In experiments on CuInS2 (chalcopyrite, I-42d), the density is 4.75 g/cm³. r2SCAN gives CuAu-ordered copper indium sulfide in P-4m2, No. 115 a density ρ of 4.74 g/cm^3, an E_compound − E_competing phases of -42 meV atom⁻¹ and a cohesive energy of 3.69 eV atom⁻¹.

r2SCAN gives ZnV4S8 in F-43m, No. 216 a density ρ of 3.75 g/cm^3, an E_compound − E_competing phases of -22 meV atom⁻¹ and a cohesive energy of 4.51 eV atom⁻¹.

r2SCAN+rVV10 predicts that (NF3)(CF4) in Cm, No. 8 has a density ρ of 2.27 g/cm^3, an E_compound − E_competing phases of 6 meV atom⁻¹ and a cohesive energy of 3.42 eV atom⁻¹.

r2SCAN gives MgNi3O7 in R-3, No. 148 a density ρ of 4.61 g/cm^3, an E_compound − E_competing phases of 35 meV atom⁻¹ and a cohesive energy of 4.49 eV atom⁻¹.

r2SCAN predicts that Sc2PdSi3 in Pmmn, No. 59 has a density ρ of 4.57 g/cm^3, an E_compound − E_competing phases of 71 meV atom⁻¹, a cohesive energy of 5.13 eV atom⁻¹ and a N(EF) of 0.44 per eV per atom.

r2SCAN predicts that Ra4Ba2Hf5TiO18 in Amm2 has a density ρ of 9.08 g/cm^3, an E_compound − E_competing phases of 3 meV atom⁻¹ and a cohesive energy of 6.81 eV atom⁻¹.

r2SCAN+rVV10 predicts that CuTe5 in Cmcm, No. 63 has a density ρ of 6.78 g/cm^3, an E_compound − E_competing phases of 64 meV atom⁻¹, a cohesive energy of 2.71 eV atom⁻¹ and a N(EF) of 0.46 per eV per atom.

r2SCAN predicts that ScWC2 in R-3m, No. 166 has a density ρ of 9.46 g/cm^3, a cohesive energy of 7.28 eV atom⁻¹ and a N(EF) of 0.401 per eV per atom.

As measured, AgI (β, wurtzite, P63mc) has a density of 5.67 g/cm³. optB86b-vdW predicts that tetragonal silver(I) iodide in P4/nmm, No. 129 has a density ρ of 6.31 g/cm^3 and an E_compound − E_competing phases of -69 meV atom⁻¹.

r2SCAN predicts that Cs2GaP in Fmmm, No. 69 has a density ρ of 4.05 g/cm^3, an E_compound − E_competing phases of 90 meV atom⁻¹, a cohesive energy of 2.29 eV atom⁻¹ and a N(EF) of 0.27 per eV per atom.

r2SCAN predicts that ErPdHg in P-62m, No. 189 has a density ρ of 12.62 g/cm^3, an E_compound − E_competing phases of -15 meV atom⁻¹ and a N(EF) of 0.66 per eV per atom.

r2SCAN predicts that Mg2RhSb in F-43m, No. 216 has a density ρ of 6.35 g/cm^3, an E_compound − E_competing phases of 291 meV atom⁻¹, a cohesive energy of 3.13 eV atom⁻¹ and a N(EF) of 0.20 per eV per atom.